First-principles data

We ran B3LYP-D4/C-PCM on the second transition state in the aqueous cleavage of the Si-N bond of Si(NH2)3-NH2 (a cluster model of silicon nitride) by OH⁻ (no further explicit waters, etchant at 1 mol/L, associative path; at this point: Si-N breaks and H transfer) and found that its Si-N bond distance (bond to the leaving group) is 2.488 Å and its imaginary frequency (absolute value) is 239 cm-1.

We ran r²SCAN+rVV10 on a Cl atom (bonded to Si, and to Al of the surface) of intact adsorbed SiMe3Cl on AlN(0001) with 75% F coverage relative to the top-layer Al sites (adsorbate coverage of 1.00 per nm²) (remark: the slab has an unscreened polarization field; at best metastable, as a reacted form is lower; a bond of the surface opens) and found that its bonded Cl–Si distance is 2.15 Å, its bond length between adsorbate Cl and surface Al is 2.33 Å and its height z (z = 0 at the top heavy atom of the adsorbate-free surface) is 0.5 Å.

We ran HSE on Tc replacing Al (TcAl) in α-Al2O3 [R-3c] (most stable configuration of each charge state) (remark: the supercell may bias an open shell's anisotropy; not checked against measurements) and found that its lowest diagonal component of the elastic dipole tensor in its principal axes, for charge state -1 and a Fermi level at the valence band edge (positive if it swells the crystal) is 10.0 eV, its middle of the three eigenvalues of the elastic dipole P, charge state q = -1, Fermi level pinned at the VBM, P > 0 for expansion is 17.9 eV and its highest elastic dipole principal value for the defect with charge -1, Fermi level at the top of the valence band (expansion positive) is 17.9 eV.

We ran HSE on Sc replacing Hf (ScHf) in hafnon (HfO4Si) (charge 0, spin 1/2, about C1 symmetry, nucleus: Sc with 8 O at 2.08 to 2.71 Å, part of the defect, 2.71 Å from the atom with the most spin) (remark: transition-metal guests' couplings missed their lab check; a lower, rearranged state exists) and found that its smallest-magnitude principal value of the ⁴⁵Sc hyperfine tensor is -6.88 MHz, its middle-magnitude principal ⁴⁵Sc HFCC is -9.82 MHz, its ⁴⁵Sc A-tensor principal component of largest magnitude is -10.2 MHz and its core-polarisation contribution to A_iso(⁴⁵Sc) is 0.29 MHz.

We ran r²SCAN molecular dynamics on one impact of a neutral 50 eV Ar atom on free-standing single-layer hexagonal BN (incident at 75° from the normal, on a line that passes 1.75 Å from N at the top and 1.78 Å from B at the top, slab at 0 K, depths below the host's highest atom, negative above it) (remark: one trajectory, not a mean) and found that its distance from the projectile to the nearest atom at 108.9 fs is 3.70 Å.

When Ni(CO)3 adsorbed on the Ni (111) facet is calculated with rev-vdW-DF2 (remark: some starts fell apart, so it may be short-lived), the nearest-neighbor distance from adsorbate Ni to surface Ni is 2.40 Å, the shortest C–Ni bond length between adsorbate and surface is 1.92 Å, the r_max(Ni–O), adsorbate-internal bonds is 2.20 Å and the C-O bond length of the adsorbed species is 1.22 Å.

We ran r²SCAN on a F interstitial (F_i) in zinc-blende SeZn (in the lowest-energy configuration along its migration path) (remark: not checked against measurements) and found that its principal value of the isotropic elastic dipole tensor, P, for q = -1 and EF = E_VBM (positive = expansive) is 2.1 eV.

When In on Si's site next to interstitial Cr in diamond cubic Si [Fd-3m] (charge 0, spin 5/2, about C3v symmetry, nucleus: Si with 4 Si at 2.35 to 2.36 Å, 4.5 Å from the atom with the most spin, mean of 3 alike) is calculated with HSE (remark: the isotropic part lacks core polarization), the smallest-magnitude principal value of the ²⁹Si hyperfine tensor is -2.16 MHz, the ²⁹Si A-tensor principal component of second-largest magnitude is -2.28 MHz and the ²⁹Si HF tensor principal value Aii (largest in magnitude) is -2.76 MHz.

When an intermediate of the gas-phase ligand exchange Mo(CH2CHCH2)4 + BH3 → MoH(CH2CHCH2)3 + BH2CH2CHCH2 (singlet, with both the old and the new bonds) is calculated with ωB97X-D3(BJ), the Mo-C internuclear distance for the bond broken in going from reactants to products is 2.60 Å, the bond order (Mayer) of the Mo–C bond broken on going from reactants to products is 0.73, the B-H internuclear distance for the bond broken in going from reactants to products is 1.30 Å, the bond order (Mayer) of the B–H bond broken on going from reactants to products is 0.50, the distance between the Mo and H atoms that become bonded in the reaction is 1.79 Å and the molybdenum-hydrogen bond order from Mayer analysis for the bond that the reaction forms is 0.42.

We ran transition-state theory with Eckart tunneling on r²SCAN-D4//ωB97X-D3(BJ) on the ligand redistribution ReF6(g) + AlH3(g) → ReHF5(g) + AlH2F(g) (remark: not checked against measurements; overstated, as the saddle lies below the reactants; strong spin-orbit coupling is left out) and found that its common logarithm of the high-pressure limiting rate coefficient in cm³ molecule⁻¹ s⁻¹ at 100 °C is -11.5, its common logarithm of the high-pressure limiting rate coefficient in cm³ molecule⁻¹ s⁻¹ at 200 °C is -11.9, its common logarithm of the high-pressure limiting rate coefficient in cm³ molecule⁻¹ s⁻¹ at 300 °C is -12.1 and its common logarithm of the high-pressure limiting rate coefficient in cm³ molecule⁻¹ s⁻¹ at 400 °C is -12.2.

When the aqueous cleavage of the Sc-N bond of ScCl2(H2O)-NHSc(OH)2(H2O) (a cluster model of ScN) by H2O2 (keeping its O-O bond) (extra explicit waters: 3, etchant: 1 M, path: new group binds to the metal first) is calculated with LC-ωPBE-D3(BJ)/SMD//B3LYP-D4 (remark: this method missed its lab check; in ωB97M-V/SMD it lies below a neighboring minimum, so is no barrier from that side; includes the metal's uptake of water; the metal may hold too few waters; forms with a further bridge, which can be much lower, were left out), the Gibbs free energy of the second transition state (H transfer) relative to the separated reactants at 25 °C is -98.7 kJ/mol.

We ran HSE on interstitial oxygen in amorphous indium gallium zinc oxide (In:Ga:Zn = 3:2:1) (remark: a learned potential made the glass; not checked against measurements, and a related check on crystals missed) and found that its std. dev. of the charge-state transition level ε(0/-2) over sites is 0.20 eV and its standard deviation over sites of the (0/-2) transition level above the valence band maximum is 0.20 eV.